Calculated properties

| formula | symmetry | functional | theoretical smallest direct gap [eV] |
|---|---|---|---|
| ordered Ge₀.₅Si₀.₅O₂ | No. 186 | HSE06@PBE | 5.946 |